Calculated properties

Compound; Case; Theory; Remark; Result
gaseous SMe; name: methanethiyl radical; binary-encounter-Bethe (BEB) theory on G0W0 levels//ωB97X-D3(BJ); this method missed its lab check; peak total electron-impact ionisation cross-section 7.13 Å²
gaseous AlMe(NMe3); name: methyl(trimethylamine)aluminium; binary-encounter-Bethe (BEB) theory on G0W0 levels//ωB97X-D3(BJ); this method missed its lab check; peak total electron-impact ionisation cross-section 19.3 Å²
gaseous In(C5Me5)Me2; name: dimethyl(pentamethylcyclopentadienyl)indium; binary-encounter-Bethe (BEB) theory on Hartree-Fock orbitals with an ωB97M-V threshold; this method missed its lab check; peak total electron-impact ionisation cross-section 34.8 Å²
gaseous AsH2(NHtBu); name: (tert-butylamino)arsine; binary-encounter-Bethe (BEB) theory on Hartree-Fock orbitals with an ωB97M-V threshold; this method missed its lab check; peak total electron-impact ionisation cross-section 17.4 Å²
gaseous SiF3(NMe2); name: (dimethylamino)trifluorosilane; binary-encounter-Bethe (BEB) theory on Hartree-Fock orbitals with an ωB97M-V threshold; this method missed its lab check; peak total electron-impact ionisation cross-section 11.8 Å²
gaseous As(O)H; name: hydridooxoarsenic; binary-encounter-Bethe (BEB) theory on G0W0 levels//ωB97X-D3(BJ); this method missed its lab check; peak total electron-impact ionisation cross-section 5.70 Å²
gaseous COCl2; name: carbonyl chloride; binary-encounter-Bethe (BEB) theory on G0W0 levels//ωB97X-D3(BJ); this method missed its lab check; peak total electron-impact ionisation cross-section 9.30 Å²
gaseous AgCl(CO); name: carbonylchlorosilver; binary-encounter-Bethe (BEB) theory on G0W0 levels//ωB97X-D3(BJ); not checked against measurements; "peak total electron-impact ionisation cross-section 12.0 Å²; electron energy at which the ionization cross section peaks 80 eV"
gaseous ZnMe(NEt2); name: (diethylamido)(methyl)zinc; binary-encounter-Bethe (BEB) theory on G0W0 levels//ωB97X-D3(BJ); this method missed its lab check; peak total electron-impact ionisation cross-section 20.3 Å²
gaseous Ga(NHMe)3; name: tris(methylamido)gallium; binary-encounter-Bethe (BEB) theory on G0W0 levels//ωB97X-D3(BJ); this method missed its lab check; peak total electron-impact ionisation cross-section 20.4 Å²
gaseous SnH2(NCMe); name: (acetonitrile)dihydridotin; binary-encounter-Bethe (BEB) theory on Hartree-Fock orbitals with an ωB97M-V threshold; this method missed its lab check; peak total electron-impact ionisation cross-section 11.6 Å²
gaseous GeCl2(NEt2); name: dichloro(diethylamido)germanium; binary-encounter-Bethe (BEB) theory on G0W0 levels//ωB97X-D3(BJ); this method missed its lab check; peak total electron-impact ionisation cross-section 24.4 Å²
gaseous cyclohexanone; -; binary-encounter-Bethe (BEB) theory on G0W0 levels//ωB97X-D3(BJ); this method missed its lab check; peak total electron-impact ionisation cross-section 16.9 Å²
gaseous Fe(OAc)3; name: tris(acetato)iron; binary-encounter-Bethe (BEB) theory on Hartree-Fock orbitals with an ωB97M-V threshold; not checked against measurements; "peak total electron-impact ionisation cross-section 22.3 Å²; electron energy at which the ionization cross section peaks 94 eV"
gaseous BH2(NHtBu); name: (tert-butylamino)borane; binary-encounter-Bethe (BEB) theory on G0W0 levels//ωB97X-D3(BJ); this method missed its lab check; peak total electron-impact ionisation cross-section 16.5 Å²
gaseous LaH2(NH2); name: amidodihydridolanthanum; binary-encounter-Bethe (BEB) theory on G0W0 levels//ωB97X-D3(BJ); not checked against measurements; "peak total electron-impact ionisation cross-section 10.8 Å²; electron energy at which the ionization cross section peaks 60 eV"